crystal & symmetry & case & functional & result \\
\hline
La$_4$CuAl$_3$ & #123 & - & r²SCAN & elastic modulus c$_{11}$ 72.8 GPa; elastic modulus c$_{12}$ 31.9 GPa; elastic modulus c$_{13}$ 45.1 GPa; elastic modulus c$_{33}$ 71.0 GPa; elastic modulus c$_{44}$ 36.8 GPa; elastic modulus c$_{66}$ 46.3 GPa \\
LaTiS3 & Pnma & - & r²SCAN & atomic volume 20.4 Å³/atom \\
LiTl3Co2Cl8 & P-3m1 & - & r²SCAN+U+rVV10 & mean combined spin moment of each Co atom and the polarization it induces 3 μ_B \\
Rb$_2$ThPuS$_4$ & #10 & - & HSE06 & calculated band gap 0.00 eV \\
MoPt2-type WPt$_2$ & - & - & r²SCAN & plasma energy ħω_p 6.05 eV; rms Fermi velocity ⟨v_F²⟩^(1/2) 6.15 ×10⁵ m/s; ρλ 8.92 ×10⁻¹⁶ Ω m²; ω$_p$,min 3.94 eV; highest plasma frequency ω$_p$ in any direction 8.25 eV; ρλ along the most favorable axis 5.12 ×10⁻¹⁶ Ω m² \\
Cs$_2$NaBi & #194 & - & r²SCAN+rVV10 & VB1–VB2 splitting 0.00 eV \\
Zr$_2$CuIn$_3$ & #8 & - & r²SCAN & PDOS(E$_F$) of zirconium 4d orbitals per eV per atom of Zr 0.58; PDOS(E$_F$) of copper 3d orbitals per eV per atom of Cu 0.067; PDOS(E$_F$) of indium 5s orbitals per eV per atom of In 0.011; PDOS(E$_F$) of indium 5p orbitals per eV per atom of In 0.086 \\
VMn4Ru & C2 & - & r²SCAN & shortest Mn–Mn distance 2.37 angstrom; d$_{NN}$(V–Mn) 2.65 angstrom; d$_{NN}$(Mn–Ru) 2.71 angstrom \\
YPd7Zn5 & Imm2 & - & r²SCAN & PDOS(E$_F$) of yttrium 4d orbitals per eV per atom of Y 0.41; PDOS(E$_F$) of palladium 4d orbitals per eV per atom of Pd 0.20; PDOS(E$_F$) of zinc 3d orbitals per eV per atom of Zn 0.009 \\
VOSe & P3m1 & - & r²SCAN+rVV10 & reflectance at 450 nm 37 %; reflectance at 550 nm 41 %; reflectance at 633 nm 33 %; reflectance at 650 nm 32 % \\
C$_8$H$_7$IO$_2$Ru & #2 & - & r²SCAN+rVV10 & hole effective mass along a direction 16° from [011] 13 m0; hole effective mass along a direction 23° from [1$\bar{1}$1] 25 m0 \\
Co$_3$NiP$_4$ & #6 & - & r²SCAN & 3d orbital population per Co atom (occupied states) 8.0; occupied Co 3d band center relative to the Fermi level -2.73 eV; 3d orbital population per Ni atom (occupied states) 8.8; occupied Ni 3d band center relative to the Fermi level -3.23 eV; 3p orbital population per P atom (occupied states) 3.6; occupied P 3p band center relative to the Fermi level -5.52 eV \\
RbTl$_2$LaI$_6$ & #146 & - & r²SCAN+rVV10 & d$_{NN}$(La–I) 3.16 angstrom; d$_{NN}$(Tl–I) 3.42 angstrom; d$_{NN}$(Rb–I) 3.55 angstrom \\
Cu$_3$TeS$_4$ & #31 & - & r²SCAN & mean imaginary part of the interband dielectric function from 800 to 2500 nm 10 \\
La6RhIr & P-31c & - & r²SCAN & PDOS(E$_F$) of lanthanum 5d orbitals per eV per atom of La 1.20; PDOS(E$_F$) of lanthanum 4f orbitals per eV per atom of La 0.13; PDOS(E$_F$) of rhodium 4d orbitals per eV per atom of Rh 0.22; PDOS(E$_F$) of iridium 5d orbitals per eV per atom of Ir 0.18 \\
Sc$_2$Co$_2$Si & #15 & - & r²SCAN & elastic modulus c$_{11}$ 217 GPa; elastic modulus c$_{12}$ 91.8 GPa; elastic modulus c$_{13}$ 95.7 GPa; elastic modulus c$_{22}$ 167 GPa; elastic modulus c$_{23}$ 89.9 GPa; elastic modulus c$_{33}$ 185 GPa \\
Mg2AgGaAl & P21/m & - & r²SCAN & ρ × λ (worst axis) 24.1 ×10⁻¹⁶ Ω m² \\
RbAgPuCl$_5$ & #15 & - & r²SCAN+U & magnetic moment 0.62 μ_B/atom \\
Tl$_3$Fe$_2$PaO$_6$ & #164 & - & r²SCAN+U & 6s orbital population per Tl atom (occupied states) 1.8; normalized first moment of the occupied Tl 6s projected density of states about the VBM -4.21 eV; 6p orbital population per Tl atom (occupied states) 0.7; normalized first moment of the occupied Tl 6p projected density of states about the VBM -2.61 eV; 3d orbital population per Fe atom (occupied states) 6.0; normalized first moment of the occupied Fe 3d projected density of states about the VBM -3.53 eV \\
spinel CuV$_2$S$_4$ & - & - & r²SCAN & electric field gradient (EFG) V$_{zz}$ at copper nuclei 0.00 ×10²¹ V/m²; electric field gradient (EFG) V$_{zz}$ at vanadium nuclei -1.85 ×10²¹ V/m²; EFG asymmetry parameter η at the V site 0.00; magnitude of C$_Q$(V) 2.32 MHz; V NQR frequency ν$_{NQR}$ (highest line) 0.498 MHz; electric field gradient (EFG) V$_{zz}$ at sulfur nuclei 0.34 ×10²¹ V/m² \\
Ba$_2$CuSi$_2$O$_7$ & #15 & - & r²SCAN & distance to the convex hull 34 meV per atom; cohesive energy of the solid 5.90 eV/atom; density 4.67 g/cc \\
Ag9In2Sn & P4/mmm & - & r²SCAN & mean imaginary part of the interband dielectric function from 800 to 2500 nm 31 \\
Gd$_4$NCl$_5$ & #12 & gadolinium-155 Mössbauer spectra & r²SCAN & average Mössbauer isomer shift (IS) referenced to a source in a matrix of SmPd$_3$ 0.68 mm/s \\
MgAgAu$_2$ & #119 & - & r²SCAN & ΔE$_f$ -0.35 eV/atom \\
BaPtCuSb$_2$ & #129 & - & r²SCAN & ρ × λ (worst axis) 49.2 ×10⁻¹⁶ Ω m² \\
TiTa$_6$Mo$_2$ & #12 & - & r²SCAN & electronic density of states at the Fermi level N(E$_F$) 0.98 per eV per atom \\
Y$_3$Mg$_3$CuGa$_2$ & #189 & - & r²SCAN & unscreened free-carrier plasma energy ħω_p 3.13 eV; smallest principal value of unscreened ħω_p 1.91 eV; lowest plasmon energy ħω_pl 12.90 eV; quasi-static Q$_{LSPR}$ (−ε$_1$/ε$_2$) at 633 nm 0.19; α$_s$ (opaque sample) 40 %; luminous transmittance T$_{lum}$ for a 10 nm thin film 22 % \\
Cu$_3$In$_2$Cr$_4$Se$_{12}$ & #12 & - & r²SCAN & Bader partial charge averaged over Cu sites 0.52 e; Bader partial charge averaged over In sites 1.21 e; Bader partial charge averaged over Cr sites 1.26 e; Bader partial charge averaged over Se sites -0.75 e \\
Ba$_3$BiHf$_2$O$_9$ & #164 & - & r²SCAN & rigidity modulus 88.4 GPa; Young's modulus 221 GPa; Poisson's ratio σ 0.25; density 8.11 g/cc; hydrostatic bulk modulus 149 GPa; A$_U$ 0.14 \\
Sc3NbPd12 & P4/mmm & - & r²SCAN & imaginary dielectric function ε$_2$ (interband only) at 3 eV 23; imaginary dielectric function ε$_2$ (interband only) at 5 eV 7.4 \\
W3NiRh4 & I4/mmm & - & r²SCAN & mean imaginary part of the interband dielectric function from 800 to 2500 nm 54 \\
La$_4$InBiO & #63 & - & r²SCAN+rVV10 & d$_{NN}$(La–O) 2.35 angstrom; d$_{NN}$(La–In) 3.26 angstrom; d$_{NN}$(La–Bi) 3.42 angstrom \\